With RPBE//rev-vdW-DF2, we obtain for Ir(C2H4)Cp adsorbed on Al/Ir-terminated IrAl(110) (remark: the same calculation in rev-vdW-DF2 missed its lab check) a formation energy (against Ir(s), CH4(g) and H2(g)) of 9.05 eV. Calculations on a near-interface Si dangling-bond defect backed by one N and two C at nitrided SiO2 on 4H-SiC(11-20) (0.6 Å into the 4H-SiC from interface 2, total charge 0, reaction: Si-H → bare Si + H on a nearby anion) with HISS (remark: one path at one site in one model; the same calculation in HSE06 missed its lab check) yield a forward barrier of 3.53 eV, a reverse barrier of 1.61 eV and a reaction energy (final less initial state) of 1.92 eV. Calculations on polar orthorhombic (Pca21) Hf0.5Zr0.5O2 with Er on 6.25% of the cation sites and compensating vacancies on 1.56% of the O sites ((001) film at -2% biaxial strain, one quasi-random Hf15Zr15Er2O63 cell) with r2SCAN+rVV10 yield an effective coordination number of Er of 6.4, a mean bond length of Er of 2.231 Å, an effective coordination number of Hf of 6.7, a mean bond length of Hf of 2.115 Å, an effective coordination number of Zr of 6.7 and a mean bond length of Zr of 2.127 Å. With r2SCAN meta-GGA, we obtain for tetragonal (P42/nmc) HfO2 with Mg on 6.25% of the cation sites and compensating vacancies on 3.12% of the O sites (clamped to the polar phase's (111) plane at 0% biaxial strain, in its own lowest orientation, one quasi-random Hf30Mg2O62 cell) (remark: the same calculation in r2SCAN+rVV10 missed its lab check; the tetragonal cell is distorted, and is tetragonal only on average) a mean static permittivity (at fixed strain) of 49.3, a static permittivity normal to the film (at fixed strain, with its fourfold axis at about 55° to the film's normal) of 50.2, a lowest principal static permittivity (at fixed strain) of 19.1, a middle principal static permittivity (at fixed strain) of 34.5 and a highest principal static permittivity (at fixed strain) of 94.2. Calculations on Hf0.5Zr0.5O2 with the monoclinic P21/c structure, Ni acceptors on 9.38% of the cation sublattice, O-site vacancies (4.69%) providing charge compensation (no applied stress, one SQS realization with cell contents Zr15Hf14Ni3O61) with HSE06 on r2SCAN+rVV10 geometries (remark: not checked against measurements) yield an energy relative to the polar Pca21 phase of -57.7 meV per formula unit. Calculations on single Pb atom on S-deficient freestanding monolayer 1T-ZrS2, with a closest pair of S atoms removed from the top and bottom surfaces (adsorption configuration, supercell of 46 atoms excluding the adatom) with HSE06+rVV10 on r2SCAN+rVV10 geometries (remark: the spin state depends on the k-mesh) yield a highest filled level relative to the vacuum (on the atom's side) of -4.99 eV and a lowest empty level relative to the vacuum (on the atom's side) of -4.66 eV. Calculations on the V_Al–S complex in ruthenium monoaluminide (RuAl) (Pm-3m, #221) (S with 8 Ru and 6 Al neighbors, incl. vacancy formation, μ_S from H2S with H2 released, μ_Al from pure Al) with RPBE on rescaled r2SCAN geometries (remark: not checked against measurements) yield a solution energy (without zero-point energy) of 1.88 eV and a solution energy (with zero-point energy from r2SCAN) of 1.79 eV. Calculations on the removal of one surface atom as SO(g) on O-adsorbed monolayer MoS2 at a coverage of 0.7 O nm⁻² (1.40 nm² surface cell) with rev-vdW-DF2//r2SCAN+rVV10 (remark: not checked against measurements; an upper bound) yield a removal energy (at the easiest site found, with any ligands taken from the surface) of 3.61 eV.